| crystal | symmetry | system | functional | remark | result |
|---|---|---|---|---|---|
| Ti-Nb-Al compound Ti₄Nb₃Al₉ | P4/mmm, no. 123 | -3% biaxial strain in the (001) plane | PBEsol | - | computed energy gap 0.0 eV |
| BeZnSeTe | P3m1, no. 156 | -1.5% biaxial strain in the (0001) plane | PBE | without LO-TO splitting | highest Γ-point phonon frequency 499 cm-1 |
| ZrGeO4 | I-4m2 | - | LDA | doubtful | directionally averaged hole effective mass (harmonic mean) 5.190 m0 |
| rhombohedral barium titanium oxide | R3m, no. 160 | +1.5% biaxial strain in the (0001) plane | WC | - | E_strained − E_unstrained 5.683 meV atom⁻¹; mean in-plane normal stress in the tension-positive convention 4.577 GPa |
| NaLiTaVO6 | R3 | -1.2% biaxial strain in the (11-20) plane | PBE | doubtful | electron band mass 1.89 m0 |
| vanadium aluminum oxide (VAl₃O₆) | R3, no. 146 | - | PBE | - | E_form -2.7 eV atom⁻¹ |
| BiInSe3 | - | sheet, +1.6% biaxial strain in its plane | CHGNet 0.3.0 (machine-learned potential) | without LO-TO splitting | highest Γ-point phonon frequency 137 cm-1 |
| Ta3Al5 | Pmmm | +5.4% shear strain between [010] and [100] | PBE | - | mean NN distance 2.740 Å; minimum first-shell coordination distance d_min of Ta 2.737 Å; maximum first-shell Ta–neighbour separation r_max 3.015 Å |
| Pb₄C₃Ge | P3m1, no. 156 | - | MACE-MPA-0 (machine-learned potential) | doubtful: it includes the strain energy of another functional's geometry | E_form 1.2 eV atom⁻¹ |
| titanium tantalum vanadium silicide (Ti₂TaVSi₄) | Pmm2, no. 25 | +1% biaxial strain in the (001) plane | PBE | - | electronic DOS in a window of about ±0.2 eV centered on the Fermi energy 0.509 states/eV per atom |
| scandium gallium nitride (Sc₄GaN₅) | R3̄m, no. 166 | on the lattice of Sc4InN5 | PBEsol | - | directionally averaged hole effective mass (harmonic mean) 0.638 m0 |
| tungsten tantalum silicide (WTaSi₄) | Pmma, no. 51 | - | LDA | - | E_form -0.2 eV atom⁻¹ |